HSE06 gives a random mixed crystal of Fe<sub>0.125</sub>Ge<sub>0.875</sub>Se<sub>2</sub> (I-42d) a calculated band gap of 0.3 eV. r2SCAN predicts that Rh<sub>3</sub>YB<sub>2</sub> (P6/mmm) has a calculated band gap of 0.0 eV. r2SCAN predicts that Sr(SCN)2 (C2/c) has a calculated band gap of 4.2 eV. HSE06 predicts that a random mixed crystal of Cu<sub>1.5</sub>Ag<sub>0.5</sub>CdSiS<sub>4</sub> (Pmn2<sub>1</sub>) has a calculated band gap of 2.3 eV. r2SCAN+rVV10 predicts that cubic ZnTe has a calculated band gap of 1.8 eV. Measurements on ZnTe (F-43m) find a band gap of 2.25 eV (zinc blende). r2SCAN gives N-Nb<sub>2</sub>O<sub>5</sub> a calculated band gap of 2.1 eV. As measured, Nb2O5 (phase not stated) has a band gap of 3.4 eV (n-type). r2SCAN+rVV10 gives Pm<sub>2</sub>GeCl<sub>2</sub> (R-3m) (remark: 4f levels left out) a calculated band gap of 0.2 eV. r2SCAN gives Heusler Co2MnSi (Fm-3m) a calculated band gap of 0.0 eV. In the lab, it shows a band gap of 0 eV (full-Heusler, metallic, no gap).